{"formula": "Cs2Ho2PuSe6", "sg": "C2/m", "xc": "r2SCAN+rVV10", "occupation n_5p per Cs atom": 6.0, "occupied Cs 5p band center relative to the valence band maximum [eV]": -8.21, "occupation n_5d per Ho atom": 1.8, "occupation n_6d per Pu atom": 2.4, "occupation n_5f per Pu atom": 5.1, "occupied Pu 5f band center relative to the valence band maximum [eV]": -1.25}
{"formula": "Zr2Fe3Ni", "sg": "P63/mmc, no. 194", "xc": "DFT-r2SCAN", "occupation n_4d per Zr atom": 3.2, "normalized first moment of the occupied Zr 4d projected density of states about E_F [eV]": -2.12, "occupation n_3d per Fe atom": 6.8, "normalized first moment of the occupied Fe 3d projected density of states about E_F [eV]": -2.43, "occupation n_3d per Ni atom": 8.8, "normalized first moment of the occupied Ni 3d projected density of states about E_F [eV]": -2.17}
{"formula": "ScZr2Zn", "sg": "I4/mmm, no. 139", "xc": "DFT-r2SCAN", "occupation n_3d per Sc atom": 1.9, "normalized first moment of the occupied Sc 3d projected density of states about E_F [eV]": -1.33, "occupation n_4d per Zr atom": 3.3, "normalized first moment of the occupied Zr 4d projected density of states about E_F [eV]": -1.30, "occupation n_3d per Zn atom": 9.9, "normalized first moment of the occupied Zn 3d projected density of states about E_F [eV]": -7.28}
{"formula": "CoCrSe4", "sg": "P2/m, no. 10", "xc": "r2SCAN+rVV10", "occupation n_3d per Co atom": 7.7, "normalized first moment of the occupied Co 3d projected density of states about E_F [eV]": -1.75, "occupation n_3d per Cr atom": 4.9, "normalized first moment of the occupied Cr 3d projected density of states about E_F [eV]": -2.07, "occupation n_4p per Se atom": 4.3, "normalized first moment of the occupied Se 4p projected density of states about E_F [eV]": -3.09}
{"formula": "Fe3Co3Si2", "sg": "Pmmm, no. 47", "xc": "DFT-r2SCAN", "occupation n_3d per Fe atom": 6.8, "normalized first moment of the occupied Fe 3d projected density of states about E_F [eV]": -2.92, "occupation n_3d per Co atom": 7.9, "normalized first moment of the occupied Co 3d projected density of states about E_F [eV]": -2.51, "occupation n_3p per Si atom": 3.1, "normalized first moment of the occupied Si 3p projected density of states about E_F [eV]": -5.03}
{"formula": "Ca3MgIr3", "sg": "Cmcm, no. 63", "xc": "DFT-r2SCAN", "occupation n_5d per Ir atom": 8.5, "normalized first moment of the occupied Ir 5d projected density of states about E_F [eV]": -2.49}
{"formula": "CsTlPuSe3", "sg": "P21/m, no. 11", "xc": "r2SCAN+rVV10", "occupation n_5f per Pu atom": 5.1, "occupied Pu 5f band center relative to the valence band maximum [eV]": -1.36, "occupation n_4p per Se atom": 4.5, "occupied Se 4p band center relative to the valence band maximum [eV]": -1.74}
{"formula": "C15H18ClF2NO", "sg": "C2", "xc": "r2SCAN+rVV10", "occupation n_2p per N atom": 3.3, "occupied N 2p band center relative to the valence band maximum [eV]": -7.42, "occupation n_3p per Cl atom": 5.7, "occupied Cl 3p band center relative to the valence band maximum [eV]": -0.27, "occupation n_2p per F atom": 5.3, "occupied F 2p band center relative to the valence band maximum [eV]": -5.91}